Calculated properties

## orthorhombic HfSi4Ti (F222), neutral V(Hf), supercell size: 36 atoms, reference: pure elements
PET-MAD-S 1.6 (machine-learned potential) results
formation energy: 3.88 eV

## willemite-II N4Si3, neutral N(i), supercell size: 28 atoms, chemical potential limit: N-rich
DFT (PBE) results
remark: doubtful: it includes the strain energy of another functional's geometry
formation energy: 5.33 eV

## monoclinic GeN2OSi (Cm), neutral V(Ge), supercell size: 30 atoms, reference: pure elements
RPBE results
remark: doubtful: it includes the strain energy of another functional's geometry
formation energy: 8.47 eV

## BiS4SbSn, neutral V(Sb) in a sheet, supercell size: 28 atoms, reference: pure elements
PBE+D3(BJ) results
remark: doubtful: it includes the strain energy of another functional's geometry
formation energy: 2.17 eV

## polar orthorhombic O2Zr, neutral V(O) (4-fold site), supercell size: 24 atoms, chemical potential limit: Zr-rich
DFT (r2SCAN) results
formation energy: 0.71 eV

## trigonal GeSi3Sn2 (P3m1), neutral Si(Sn) (next to 3 Ge and 1 Si), supercell size: 24 atoms, reference: pure elements
DFT (PBEsol) results
formation energy: -0.14 eV

## trigonal HfNb2S8Sn (P3m1), neutral V(S) (site 2 of 8), supercell size: 48 atoms, reference: pure elements
PBE+D3(BJ) results
formation energy: 4.01 eV

## α-GaLiO2, neutral V(Li), supercell size: 28 atoms, reference: pure elements
SevenNet-l3i5 (machine-learned potential) results
formation energy: 4.47 eV

## monoclinic Al2Mg3N4 (C2/c), neutral Al(Mg) (6-fold site), supercell size: 36 atoms, reference: pure elements
DFT (PBE) results
formation energy: 2.06 eV

## TaNbCN (R3m), neutral C vacancy, 28-atom cell, from the pure elements
PET-OMAD-S (machine-learned potential) results
formation energy: 0.84 eV

## trigonal Cd3HgS4 (P3m1), neutral V(S) (site 3 of 4), supercell size: 32 atoms, reference: pure elements
DFT (PBEsol) results
formation energy: 2.83 eV

## cubic Li3Pb (Fm-3m), neutral V(Pb), supercell size: 32 atoms, chemical potential limit: Pb-rich
PBE+D3(BJ) results
remark: doubtful: it includes the strain energy of another functional's geometry
formation energy: 1.91 eV

## SnSi7Ge8 (P1), neutral Si vacancy (site 5 of 7), 32-atom cell, from the pure elements
DFT (r2SCAN) results
remark: doubtful: it includes the strain energy of another functional's geometry
formation energy: 3.22 eV

## ZrAl3-type Pd3Tl, neutral H(i), supercell size: 32 atoms, chemical potential limit: Pd-rich
DFT (r2SCAN) results
formation energy: -0.35 eV

## cubic LiNZn (F-43m), neutral V(N), supercell size: 48 atoms, reference: pure elements
revTPSS results
remark: doubtful: it includes the strain energy of another functional's geometry
formation energy: 2.56 eV

## trigonal AsIn2P (P3m1), neutral In(i), supercell size: 32 atoms, reference: pure elements
PET-OMat-S (machine-learned potential) results
formation energy: 1.76 eV

## trigonal Ge6SiSn5 (P31m), neutral Li(i), supercell size: 36 atoms, reference: pure elements
DFT (r2SCAN) results
remark: doubtful: it includes the strain energy of another functional's geometry
formation energy: -0.33 eV

## GeSi7 (Pm), neutral Ge vacancy, 32-atom cell, Ge-rich
DFT (r2SCAN) results
formation energy: 3.84 eV

## ZnSiN2 (P3m1), neutral Zn vacancy, 36-atom cell, from the pure elements
DFT (LDA) results
formation energy: 3.59 eV

## cubic Ag2Cu3Se4 (P-43m), neutral Cu(Ag) (site 2 of 2), supercell size: 36 atoms, reference: pure elements
PET-OMat-S (machine-learned potential) results
formation energy: -0.48 eV

## L12 AgAu3, neutral V(Au), supercell size: 32 atoms, chemical potential limit: Ag-rich
PET-OMat-S (machine-learned potential) results
formation energy: 0.53 eV

## orthorhombic Hf3O8Zr (Amm2), neutral Zr(Hf) (site 2 of 2), supercell size: 24 atoms, reference: pure elements
PW91 results
remark: doubtful: it includes the strain energy of another functional's geometry
formation energy: -0.01 eV

## CdI2-type FeI2, neutral H(i), supercell size: 24 atoms, chemical potential limit: I-rich
optB88-vdW results
remark: doubtful: it includes the strain energy of another functional's geometry
formation energy: 0.98 eV

## monoclinic AlAs4Ga5P2 (Pm), neutral Al(P) (next to 1 Al and 3 Ga), supercell size: 24 atoms, reference: pure elements
r2SCAN+D3(BJ) results
remark: doubtful: it includes the strain energy of another functional's geometry
formation energy: 3.17 eV